First-principles data

Task: estimate the DFT-r2SCAN result for an O atom (bonded to 1 In, 1 Ga and 1 Zn; 3.15 Å from the defect) at an O vacancy (charge 0; the missing O was bonded to 3 Zn; nearest metals Zn at 1.6 Å, Zn at 1.7 Å, Zn at 2.1 Å, Zn at 3.0 Å and Zn at 3.0 Å) in a-In–Ga–Zn–O with cation ratio In:Ga:Zn = 1:1:4 (remark: such values missed their lab check; a learned potential made the glass).
Answer: C_Q(¹⁷O) 3.91 MHz and asymmetry parameter η of the electric field gradient tensor 0.45

Q: What does rev-vdW-DF2 give for the reaction Ir(C2H4)2(acac)* → Ir(CH3C(O)CC(CH3)O)(C2H4)2* + H* on Ir(111) precovered with 11.2 Al per nm² (1.61 nm² cell, acac: acetylacetonate) (remark: this method missed its lab check on clean surfaces' barriers; the barrier may be too high, as the path starts above the reactants' lowest state; the surface itself rearranges; the search may have missed a lower arrangement of the layer)?
A: The apparent activation barrier, referenced to the gas-phase reactant is -1.79 eV.